First-principles data

Task: estimate the transition-state theory on optB88-vdW//r²SCAN+rVV10 result for the reaction SiMe2(nOct)(NMe2) → SiMe2(nOct)* + NMe2* (SiMe2(nOct)(NMe2) = (dimethylamino)dimethyl(octyl)silane) on bare Cu(111) surface (supercell area 1.48 nm², p_gas = 10 Pa) (remark: r2SCAN+rVV10 missed its lab check on sticking probabilities; crowded by its periodic images; the product can fall back, so it assumes a further step that takes 1 s; with estimated vibrations).
Answer: log10(net TOF / s⁻¹) at 150 °C, without competing reactions -10.2, log10(net TOF / s⁻¹) at 250 °C, without competing reactions -8.9, log10(net TOF / s⁻¹) at 350 °C, without competing reactions -10.2 and log10(net TOF / s⁻¹) at 450 °C, without competing reactions -11.3

Q: What does LAK with a full core hole on r²SCAN geometries give for an O atom (neighbours Zn at 1.94 Å (which has 5 O), Zn at 1.99 Å (4 O), Zn at 2.00 Å (4 O), Zn at 2.01 Å (4 O)) in a-InZnO (In:Zn = 1:3) (non-defective cell, melt-quench realization 3, spectrum broadened by 1 eV, photon energies calibrated using the experimental ZnO peak) (remark: not checked against measurements; a learned potential made the glass)?
A: The O K-edge XANES peak height (absolute cross section, peak 1 of 3) is 1.18 Mb, the X-ray absorption cross-section σ at the 2nd of 3 O K-edge peaks is 1.15 Mb and the absolute height of the 3rd of 3 oxygen K-edge absorption peaks is 0.42 Mb.

Q: What does r2SCAN give for an O atom (neighbours Ga at 1.86 Å (which has 4 O), Ga at 1.92 Å (4 O), Zn at 2.15 Å (4 O), In at 2.39 Å (5 O); 3.26 Å from the defect) at an O vacancy (charge +1; the missing O was bonded to 1 In, 1 Ga and 1 Zn; nearest metals Ga at 1.9 Å, Zn at 2.0 Å, In at 2.6 Å, In at 3.1 Å and Ga at 3.4 Å) in In-Ga-Zn oxide (amorphous, 1:2:1 metal atomic ratio) (remark: a learned potential made the glass; this form is never the stable one in HSE06)?
A: The local s spin magnetization inside the PAW sphere is 0.007 electrons and the p-orbital spin population in the atom's PAW sphere is 0.043 electrons.

Task: estimate the transition-state theory on HSE06-D3(BJ)//r²SCAN+rVV10 result for the reaction [C6H13S]* + HfCp(NMe2)3 → NMe2* + [C6H13S]Hf(C5H5)(NMe2)2 (HfCp(NMe2)3 = (cyclopentadienyl)tris(dimethylamido)hafnium) at a full inhibitor layer of hexanethiol (bound by HexSH + OH* → C6H13S* + H2O; 4.2 per nm²), less one molecule per cell, on a-HfO2 with an OH site density of 6.7 sites/nm² (supercell area 1.19 nm², p_gas = 10 Pa) (remark: not checked against measurements; from a constrained structure, not a true saddle; one patch of a glass that a learned potential made; with estimated vibrations).
Answer: Arrhenius activation energy at 250 °C, relative to the adsorbed state 1.69 eV, log10 of the first-order rate constant for reaction of the adsorbed species, in s⁻¹, at 250 °C -8.2, base-10 logarithm of the reverse rate coefficient in s⁻¹ at 250 °C -3.5 and lg of the reactive collision probability at the surface at 250 °C -19.4

Q: What does r²SCAN+rVV10 give for monoclinic Hf0.5Zr0.5O2, space group P21/c, with Ce substituted on 6.25% of the cation sublattice (polar-phase (001) in-plane lattice, ε_∥ = +1%, this phase in its lowest-energy epitaxial orientation, single quasirandom Hf15Zr15Ce2O64 supercell)?
A: The mass density is 7.870 g/cc and the ω_eff of the polar phonons is 330 cm^-1.

Q: What does HSE06 at r²SCAN's lattice give for a gold–fluorine defect pair (Au_Si–F_i) in elemental silicon (charge 0, C1 symmetry, local vibrational mode: the only one found about its light atoms, mainly a stretch of Si-F) (remark: the ground state's spin is unsure; further local modes may be missing)?
A: The harmonic frequency calculated in the 64-atom host supercell with one k-point is 828 cm^-1.

Q: What does B2GP-PLYP-D3(BJ)//ωB97X-D3(BJ) give for the gas-phase dissociative electron attachment e⁻ + NiPr2 → CH3CHNCH(CH3)2 + CH3⁻ (parent molecule: diisopropylaminyl radical) (remark: not checked against measurements)?
A: The minimum energy thermochemically required for the reaction at 0 K is 0.73 eV.

Task: estimate the r2SCAN result for tellurium at a substitutional site (Te_C) in diamond (carbon) (remark: this charge state isn't settled).
Answer: local magnetic moment on the Te atom in charge state +1, within its PAW sphere 0.17 μB and local magnetic moment on the Te atom in charge state -1, within its PAW sphere 0.01 μB

Task: estimate the HSE06 on r²SCAN geometries result for the inversion domain boundary of the type IDB* on (10-10) in InN [P63mc] (with 2×10²⁰ free electrons per cm³) (remark: not checked against measurements; the cell has little or no gap).
Answer: fault energy per unit area 196 mJ/m²

Task: estimate the rev-vdW-DF2 on r²SCAN+rVV10 geometries result for the reaction Si-N + H2S → Si-SH + H-N of one molecule with one Si-N bond in hydrogenated amorphous silicon carbonitride (SiCN:H) with 39% H (modelled as Si36N22C28H54) (at one 1.73 Å bond picked as typical, with the attacked Si bonded to 2 N and 2 C, and the leaving N to 1 H and 2 Si at angles of 121° and 123° to the bond) (remark: barely checked against measurements; the glass is a bond-switching model; probably about 0.2 eV too low, to judge by coupled cluster on molecules; the attacked bond doesn't fully break).
Answer: transition-state energy relative to the gas-phase molecule and pristine glass 1.49 eV and reaction barrier measured from the molecule's most stable state beside the bond 1.76 eV

Q: What does r2SCAN give for AlN, layered hexagonal, buckling suppressed by constraint, Lu dopant on 8.33% of cation sites (Al44Lu4N48 SQS supercell, one configuration, coherent with wurtzite (0001) at -1% biaxial strain) (remark: not checked against measurements)?
A: The a lattice parameter is 3.129 angstrom and the cell length c is 4.558 angstrom.

Q: What does B2GP-PLYP-D3(BJ)//ωB97X-D3(BJ) give for the gas-phase dissociative electron attachment e⁻ + SiMe3(iBu) → SiMe3⁻ + iBu (remark: not checked against measurements)?
A: The minimum energy thermochemically required for the reaction at 0 K is 2.94 eV.

Task: estimate the RPBE//rev-vdW-DF2 result for SiFCH3(ads) on PtSi(011) (b < a < c setting) with outermost Si layer (remark: the same calculation in rev-vdW-DF2 missed its lab check).
Answer: energy of formation from CH4(g), SiH4(g), HF(g) and H2(g) -0.98 eV

Q: What does LAK ΔSCF on r²SCAN geometries give for an O atom (of a hydroxyl; neighbours Zn at 2.00 Å (which has 3 O), Zn at 2.03 Å (4 O), Zn at 2.08 Å (5 O); H at 1.008 Å; 1.01 Å from the defect) at interstitial H (charge -1; as a hydroxyl; nearest metals Zn at 2.3 Å, Zn at 2.3 Å, Zn at 2.6 Å, Zn at 2.7 Å and Zn at 2.9 Å) in a-InZnO (In:Zn = 1:5) (remark: a learned potential made the glass; it may ionize in a larger cell; metals trap two of the electrons, and in HSE06 such forms are almost never as stable as charge +1; without the cell's charged background, about 0.2 eV higher per unit of positive charge)?
A: The O 1s core-level binding energy shift relative to the O average in the defect-free film is 0.72 eV.

Task: estimate the r²SCAN+rVV10 result for an N DB with three Ga back bonds near the Si3N4/Al0.25Ga0.75N interfaces on the polar faces (0.9 Å into the Al0.25Ga0.75N from interface 2, the N face, (000-1), of Al0.25Ga0.75N against Si3N4, total charge 0, reaction: N• + H2 → N-H + H) (remark: one path at one site in one model; the released atom ends up bonded, not free; the start is hardly a minimum; not checked against measurements).
Answer: relative energy of the initial state (zero: separated neutral dangling bond and H2 gas molecule) 0.67 eV

Task: estimate the HSE06 (partly with r²SCAN force constants) + T-matrix and Boltzmann transport result for a germanium atom occupying a phosphorus lattice site (Ge_P) in cubic aluminum monophosphide (defect charge -1, carrier-phonon scattering not included) (remark: the same calculation in r2SCAN missed its lab check on dopants that give free carriers; the defect's scattering is probably a little low).
Answer: defect concentration for a 10% reduction in lattice thermal conductivity at 300 K 8e+18 cm^-3 and defect concentration for a 50% reduction in lattice thermal conductivity at 300 K 1.3e+20 cm^-3